Simulation summary

RhSi (P2_13), B20 structure, uniaxial tension along [111]
functional: r²SCAN
transverse strain (along [2-1-1], at 15% tensile strain): -3.9 %
transverse strain (along [2-1-1], at 17.5% tensile strain): -4.5 %
transverse strain (along [2-1-1], at 20% tensile strain): -5.3 %
transverse strain (along [2-1-1], at 22.5% tensile strain): -6.1 %
transverse strain (along [2-1-1], at 25% tensile strain): -6.9 %

oxidation of the Si-Si bond in the silicon cluster model SiH(SiH3)2-SiH3 by H2O2 in aqueous solution, 1 M etchant, +2 explicit H2O, multi-step oxidation
functional: ωB97M-V/SMD//B3LYP-D4
remark: this method missed its lab check
gas-phase electronic part of the Gibbs energy barrier at 25 °C: 121.9 kJ/mol
continuum solvation part of the Gibbs energy barrier at 25 °C: -40.3 kJ/mol
zero-point part of the Gibbs energy barrier at 25 °C: -4.1 kJ/mol
thermal enthalpy part of the Gibbs energy barrier at 25 °C: -1.7 kJ/mol
entropic (-TΔS) part of the Gibbs energy barrier at 25 °C: 53.6 kJ/mol

alpha-Al2O3, gallium-copper pair (Ga_Al–Cu_i), charge +3, spin 1, about C1 symmetry, nucleus: Cu with 6 O at 1.90 to 1.92 Å and 1 Al at 2.28 Å, part of the defect and with the most spin
functional: r2SCAN on HSE06 geometries
remark: not checked against measurements
quadrupole coupling eQVzz/h of ⁶³Cu: 3.81 MHz

monoclinic ZrO2 (P2_1/c), technetium incorporated on the zirconium sublattice (Tc_Zr), N↑ − N↓ equivalent to 2 μB at q = -3 and 1 μB at q = -4, higher-lying local minimum at q = -3
functional: DD-r2SCAN
remark: one charge is never the lowest (negative U); the carrier changes its orbital on the way; one vibration describes it poorly; from an extrapolated curve; such barriers missed their lab check, and real ones can be far lower
classical capture barrier from the configuration-coordinate curves (electron capture at charge -3): 0.23 eV

Lu-doped polar orthorhombic HfO2 (Pca2₁) with Lu on 6.25% of cation sites and charge-compensating vacancies on 1.56% of O sites, (111)-oriented film at -2% epitaxial strain, biaxial, one Hf30Lu2O63 special quasirandom structure, uniform switching through the Pbcm phase, oxygen ions passing through the cation planes
functional: r2SCAN+rVV10
remark: this method missed its lab check; real films switch at far lower fields
intrinsic coercive field from the path's steepest slope (forward): 18.9 MV/cm
intrinsic coercive field from the path's steepest slope (backward): 18.4 MV/cm

gaseous Mo(CO)(NO), name: carbonyl(nitrosyl)molybdenum
functional: binary-encounter-Bethe (BEB) theory on G0W0 levels//ωB97X-D3(BJ)
remark: not checked against measurements; a ground state's spin is unsure
total electron-impact ionization cross section at 50 eV: 12.9 Å²
total electron-impact ionization cross section at 70 eV: 13.7 Å²
total electron-impact ionization cross section at 100 eV: 13.4 Å²
total electron-impact ionization cross section at 200 eV: 11.0 Å²
total electron-impact ionization cross section at 500 eV: 6.61 Å²
total electron-impact ionization cross section at 1000 eV: 4.05 Å²

fluorinated (-111)-oriented slab of monoclinic HfO2 with 18.3 × 10¹⁴ fluorine atoms per cm², reaction Hf(OiPr)2* + F* + iPrOH(g) → Hf(OiPr)3* + HF(g) at a top Hf atom (originally bonded to 6 F; already out on the surface, 6.3 Å from its lattice site), reconstructed surface, 1.31 nm² cell
functional: RPBE//r2SCAN+rVV10
remark: not checked against measurements; includes a rearrangement of the surface; the surface has many rebuilt forms, and lower ones may exist; the surface is metastable, as it has a lower form
reaction energy of the ligand's uptake: 0.59 eV

alpha-quartz GeO2 (P3121), Al on Ge's site next to Si on Ge's site, charge 0, spin 1/2, about C1 symmetry, nucleus: O with 1 Si at 1.60 Å and 1 Al at 1.70 Å, 2.72 Å from the atom with the most spin
functional: HSE06
remark: HSE06, which gave the structure, may spread the hole too far
principal ¹⁷O hyperfine value (smallest in size): 4.87 MHz
principal ¹⁷O hyperfine value (middle in size): 5.13 MHz
principal ¹⁷O hyperfine value (largest in size): -15.7 MHz
core-polarization part of the isotropic ¹⁷O hyperfine coupling: 5.61 MHz